Calculated properties

hybrid DFT (HSE06) predicts that a Ga vacancy defect neighboring a Sc-on-Ga substitution in alpha-GaN (charge 0, spin 3/2, about Cs symmetry, nucleus: Ga with 4 N at 1.93 to 1.95 Å, 1.93 Å from the atom with the most spin, mean of 2 alike) (remark: the isotropic part lacks core polarization) has an A_iso(⁶⁹Ga) of -33.4 MHz and an axial hyperfine coupling constant b of ⁶⁹Ga (with A∥ = a + 2b) of 0.26 MHz.
PBEsol on HSE06 geometries gives a Zr-on-Al substitution neighboring a Hf-on-Al substitution in α-Al2O3 (R-3c) (charge +1, spin 1/2, about C3 symmetry, nucleus: O with 3 Al at 1.84 to 1.99 Å and 1 Zr at 2.02 Å, 2.02 Å from the atom with the most spin, mean of 3 alike) an isotropic part of the ¹⁷O hyperfine tensor of -1.76 MHz, a ¹⁷O anisotropic hfi parameter (A∥ − a)/2 of -2.48 MHz and a spin density integrated over the atom's Voronoi cell of 0.022 electrons.
optB88-vdW on rev-vdW-DF2 geometries gives an ordered monolayer of the phosphonic acid C7H9O3P (R-PO(OH)2 → RPO3H* + ½ H2, R = benzyl) on bare Rh(111) (remark: this kind of calculation missed its lab check) a surface coverage that minimizes the energy per molecule (out of 3.22, 4.02 and 4.6) of 3.22 molecules/nm².
DFT-PBEsol gives the band of the skeletal bend at N bonded to two C and Hf (mixed with the skeletal bend at Hf bonded to three N and Si; torsion of CH3 bonded to N; 2 modes per cell) at the reacting site after the step Si-H* + Hf(NMe2)4 → Si-Hf(NMe2)3* + HNMe2 on H/4H-SiC(0001) (1 ML, Si on-top sites) (1.0 nm² cell) (remark: not checked against measurements; the product may have lower forms; less sure, as it couples to atoms that were held) an I_IR per cell (E ⊥ surface) of 0.0 km/mol.